Computed values

* CuHf$_{2}$Pt [P2$_{1}$/m, No. 11]: r2SCAN, from the Fermi surface mean plasma frequency 3.04 eV